Computed values

At the DFT-PBEsol level, a Se atom occupying a Ga lattice site (Se<sub>Ga</sub>) in hexagonal YGaO<sub>3</sub> [P6<sub>3</sub>cm] (1-in-6 replacement) (remark: doubtful: differences from other cells or methods may come from unequal k-meshes, smearings or other settings) shows a largest atomic spin magnetic moment of 0.225 μ_B.

According to DFT-PBEsol, MgZnSiO<sub>4</sub> [P2/m] has an average volume per atom of 9.0 Å³ per atom.

According to rVV10, a Hf atom occupying a Ga lattice site (Hf<sub>Ga</sub>) in gallium monosulfide [R-3m] (1-in-14 replacement) has a ΔE<sub>sub</sub> of 0.38 eV.

At the DFT-r2SCAN level, a neutral missing S atom (v<sub>S</sub>) (next to 4 Cd) in ordered Cd<sub>0.5</sub>Zn<sub>0.5</sub>S<sub>0.75</sub>Se<sub>0.25</sub> [R3m] (supercell of 32 atoms) shows a mean outward NN displacement Δr around the defect of -0.374 Å and a largest atomic shift in the host crystal of 0.481 Å.

According to v2-sregTM, Ca<sub>3</sub>Pt<sub>2</sub>In<sub>3</sub> [P-62m] has a computed band gap of 0.00 eV.

According to HSE03, the (0 1 0) face of ordered Ga<sub>0.4</sub>Al<sub>0.6</sub>As [Cm] (8.0 Å thick) has a computed band gap of 1.59 eV.

At the DFT-HSE06 level, a (10-10)-oriented film of Ta<sub>2</sub>NbP<sub>3</sub> (~10 Å thick ({11-20} of the parent hexagonal lattice)) shows a mean density of states in a window of roughly ±0.2 eV centred on E<sub>F</sub> of 0.241 states/eV per atom.

At the DFT-PBEsol level, neutral antisite Ba on the La sublattice (Ba<sub>La</sub>) in BaLaPd<sub>2</sub>Sb<sub>2</sub> [P-3m1] (supercell of 24 atoms) (remark: doubtful) shows a mean density of states in a window of roughly ±0.4 eV centred on E<sub>F</sub> of 0.561 states/eV per atom.

At the DFT-HSE06 level, Mn substituting for V in MgVO3 [Cmcm] (1 in 8) shows a ΔE<sub>sub</sub> of 4.59 eV.

According to HLE17, an Ag atom occupying a Ta lattice site (Ag<sub>Ta</sub>) in β-tantalum heminitride (1-in-18 replacement) has a mean density of states in a window of roughly ±0.4 eV centred on E<sub>F</sub> of 0.393 states/eV per atom.

At the DFT-r2SCAN level, a Rh atom occupying an Ir lattice site (Rh<sub>Ir</sub>) in LaIrO<sub>4</sub> [P2<sub>1</sub>/c] (1-in-4 replacement) (remark: doubtful: the cells may be in different spin or electronic states, so their differences needn't come from the stated change) shows a ΔE<sub>sub</sub> of -0.34 eV.

According to DFT-HSE06, the (1 1 0) face of TaPd [P4/nmm] (11.6 Å thick) has a computed band gap of 0.00 eV.